## hydroxylated wurtzite ZnO(0001) (5.6 bridging OH/nm²), surface Zn atom (bonded to 4 O; 1.3 Å below the adsorbate-free surface's top heavy atom; one of 2 alike) beside reacted HCl (split into Cl (on Zn) and H (on O)), coverage 0.92 per nm²
PBEsol ΔSCF on r2SCAN+rVV10 geometries results
remark: its lab check passed, but had no case like this; the slab has an unscreened polarization field; the slab's own field lowers the top's lines by roughly 0.2 eV against the substrate's; its calibration, in a metal, may not carry over; other products may be lower
BE(Zn 2p3/2) relative to E_vac of the surface prior to adsorption (single-line experimental calibration): 1024.52 eV